First-principles data

| Crystal | Symmetry | Method | Remark | Result | measured |
|---|---|---|---|---|---|
| ordered VTe0.5Se1.5 | Pm, no. 6 | r2SCAN+rVV10 | - | mean Bader charge (V) 1.32 e; mean Bader charge (Te) -0.38 e; mean Bader charge (Se) -0.76 e | - |
| Bi1 O7 Pr3 | Cmcm, no. 63 | r2SCAN meta-GGA | - | nearest neighbours (Bi–O) 2.09 Å; nearest neighbours (Pr–O) 2.34 Å | - |
| Ag3 F8 Pd1 | C222, no. 21 | r2SCAN meta-GGA | - | magnetisation 0.056 T; spin polarisation at Fermi level -85 % | - |
| AgIn3Bi2 | Cmcm | r2SCAN+rVV10 | - | width of hyperbolic range 0.00 eV; mean interband ε2 from 800 to 2500 nm 67 | - |
| Sr2ScRhO6 | Fm-3m | r2SCAN meta-GGA | - | nearest neighbours (Rh–O) 1.93 Å; nearest neighbours (Sc–O) 2.05 Å; nearest neighbours (Sr–O) 2.82 Å | - |
| As2 La1 Pt2 Sr1 | P-3m1, no. 164 | r2SCAN meta-GGA | - | absorption of a small sphere in water (400 to 700 nm) 18 μm²/μm³; absorption of a small sphere in water (700 to 1350 nm) 6.2 μm²/μm³ | - |
| Ho3 Nd1 S6 | P2_1/m, no. 11 | r2SCAN meta-GGA | - | electron density of states mass 0.82 m_e; effective density of conduction states at 300 K 1.9e+19 per cm³; distance to the next conduction band 0.61 eV; hole mass 0.74 m_e; hole density of states mass 0.99 m_e; effective density of valence states at 300 K 2.5e+19 per cm³ | - |
| Ag1 Al8 | I4/mmm, no. 139 | r2SCAN meta-GGA | - | electrons per atom (filled shells, Ag 4d) 9.7; band centre from the Fermi level (filled shells, Ag 4d) -6.09 eV; electrons per atom (filled shells, Al 3p) 2.1; band centre from the Fermi level (filled shells, Al 3p) -4.45 eV | - |
| slawsonite (strontium aluminosilicate) | - | r2SCAN shifted to the HSE06 gap | - | refractive index at long wavelengths 1.56; electronic permittivity 2.44; refractive index at 589 nm 1.57; birefringence at long wavelengths 0.007; birefringence at 589 nm 0.007; Abbe number 77 | SrAl2Si2O8 (phase not stated): refractive index = 1.574 (at 589 nm, least principal value, synthetic fibres, feldspar structure uncertain) |
| titanium tetrafluoride (TiF4) | Pnma, no. 62 | r2SCAN+rVV10 | - | gap slope with pressure -38.7 meV/GPa; computed gap slope with log volume 0.85 eV; computed least direct gap slope with log volume 0.85 eV; hydrostatic bulk modulus 21.9 GPa | - |
| C2 K2 O6 Tl1 | C2/m, no. 12 | r2SCAN meta-GGA | - | interband ε2 (0.5 eV) 0.00; interband ε2 (0.75 eV) 0.01; interband ε2 (1 eV) 0.20; interband ε2 (1.25 eV) 0.41; interband ε2 (1.5 eV) 0.46; interband ε2 (2 eV) 0.02 | - |
| Mn2Fe4Ga2C | P4/mmm | r2SCAN meta-GGA | - | electrons per atom (filled shells, Ga 4p) 2.7; band centre from the Fermi level (filled shells, Ga 4p) -3.83 eV; electrons per atom (filled shells, C 2p) 3.5; band centre from the Fermi level (filled shells, C 2p) -5.24 eV | - |
| GdPd2In | Fm-3m | r2SCAN meta-GGA | - | bulk modulus 110 GPa | - |
| C3 La2 Rh5 | P4/mbm, no. 127 | r2SCAN meta-GGA | - | nearest neighbours (C–C) 1.34 Å; nearest neighbours (Rh–C) 2.02 Å; nearest neighbours (La–C) 2.95 Å | - |
| hexagonal terbium trihydride | - | r2SCAN meta-GGA | 4f levels left out | computed band gap 0.00 eV | - |
| Hf1 Sc2 Zr2 | Cmcm, no. 63 | r2SCAN meta-GGA | metallic, and in good metals electrons carry most of the heat | bulk over shear modulus 2.40; longitudinal sound speed 4.28 km/s; transverse sound speed 2.22 km/s; mean sound speed 2.48 km/s; Debye temperature 257 K; minimum lattice thermal conductivity 0.59 W/(m K) | - |